Computed values

At the HSE06 level, CmO (Fm-3m) (remark: not the ground state; doubtful) shows a calculated energy band gap of 0.00 eV.
According to PBEsol, a (110) film of TaRh2Al (about 10 Å thick) has an a-axis lattice constant of 4.064 Å, a lattice constant b of 6.902 Å, an average nearest-neighbor distance ⟨dNN⟩ of 2.590 Å and a thickness between the outermost atoms of 8.414 Å.
According to GFN1-xTB (tight binding), a two-dimensional structure of ordered MoSe1.6Te0.4 has a calculated largest spacing between adjacent energy levels near the Fermi level of 1.264 eV and a calculated HOMO-LUMO gap of 1.264 eV.
At the r²SCAN level, Ca2Pt4Al3Si (P-4m2) shows an a-axis lattice constant of 4.171 Å and a c of 10.45 Å.
At the optPBE-vdW level, InAlS3 (C2/m) shows a calculated energy band gap of 1.26 eV.
According to PET-MAD-S 1.6 (machine-learned potential), Cl_{S} in braggite PdPt3S4 (1 in 16) has a ΔE_sub of 1.13 eV.
According to PET-OMAD-S (machine-learned potential), Ti_{W} in Nb3WMo4 (P4/mmm) (1 in 4) has a ΔE_sub of -0.30 eV.
According to HSE06, a (001)-oriented Pb2RuBiO6 surface (P21/c) (8.3 Å film) (remark: not the ground state) has a maximum spin magnetic moment on a single atom of 1.526 Bohr magnetons.
At the HSE06 level, Mo_{Sn} in distrontium stannate (P42/ncm) (1 in 4) (remark: doubtful: differences from other cells or methods may come from unequal k-meshes, smearings or other settings) shows a maximum spin magnetic moment on a single atom of 1.224 Bohr magnetons.
According to r²SCAN, neutral V_{Zr} (next to 1 Y, 4 Zn and 8 Zr) in YZr2Zn (P4mm) (32-atom cell) has an average outward displacement of the defect's nearest neighbors of -0.070 Å and a largest host-atom relaxation distance of 0.419 Å.
According to r2SCAN+D3(BJ), Pd_{Cu} in copper(II) oxide (P42/mmc) (1 in 16) (remark: doubtful: a missing or small moment may come from starting with too little spin, or none) has a DOS near EF (about ±0.4 eV) of 0.553 states/eV per atom.
At the r²SCAN level, neutral Ni_{Si} (next to 3 Ni, 1 Ru and 6 Si) in RuPtNi2Si8 (P-1) (36-atom cell) shows an average outward displacement of the defect's nearest neighbors of -0.039 Å and a largest host-atom relaxation distance of 0.353 Å.
At the r²SCAN level, N substituting for O (site 4 of 5) in Na2H4NiSe2O10 (P-1) (1 in 20) shows a calculated largest spacing between adjacent energy levels near the Fermi level of 1.473 eV and a calculated HOMO-LUMO gap of 1.473 eV.
At the PBEsol level, a (100)-oriented Pd7AlGe2 surface (I4/mmm) (6.0 Å film) shows a DOS near EF (about ±0.2 eV) of 0.432 states/eV per atom.
At the r2SCAN+D3(BJ) level, Pd_{Ga} in 2H beta-gallium(II) selenide (1 in 16) (remark: doubtful) shows a ΔE_sub of 1.98 eV.
At the r²SCAN level, neutral Al_{Nb} in Nb6MnAl (Pm-3) (32-atom cell) (remark: doubtful) shows a maximum spin magnetic moment on a single atom of 2.922 Bohr magnetons.
According to LDA, a (11-20)-oriented Ba2PdSe surface (R-3m) (9.1 Å film) has an ionization potential of 3.58 eV.
At the r2SCAN+D3(BJ) level, a (001)-oriented CaNbO3 surface (Pnma) (8.2 Å film) shows a DOS near EF (about ±0.2 eV) of 0.355 states/eV per atom.
At the PBEsol level, neutral V_{Ge} (site 3 of 3) in ordered Sn0.375Si0.125Ge0.5 (Amm2) (32-atom cell) shows a DOS near EF (about ±0.4 eV) of 0.249 states/eV per atom.
At the AM05 level, PdPtNi3 (Pm) (remark: doubtful: it includes the strain energy of another functional's geometry) shows a formation energy referenced to the Pm phases of Pt2Ni3 and Pd2Ni3 of 3.336 meV atom⁻¹.
At the PET-OMat-S (machine-learned potential) level, neutral V_{Bi} in Sc2Cu2Bi (P4/mbm) (30-atom cell, from the pure elements) (remark: doubtful: it relaxed to a cell whose proportions differ from the given one's by over 8%) shows a defect formation energy of 1.82 eV.
According to PBEsol, Cu_{Co} (site 1 of 4) in Co7Ge4 (P-6m2) (1 in 21) has an a-axis lattice constant of 3.923 Å, a c of 9.759 Å, a mean distance between the dopant and its 11 nearest neighbours of 2.495 Å and a ΔV_atom/V_atom of 0.306 %.
At the r²SCAN level, a (110)-oriented vanadium monoboride surface (I41/amd) (6.3 Å film) shows an E_surf of 3.52 J m⁻².
According to AM05, Ni_{Ir} (site 5 of 5) in Ir5Co9 (P3m1) (20% Ni) has a DOS near EF (about ±0.4 eV) of 1.209 states/eV per atom, a degree of spin polarisation around EF of -18.18 %, a net spin magnetisation per cell of 15.78 Bohr magnetons and a maximum spin magnetic moment on a single atom of 1.687 Bohr magnetons.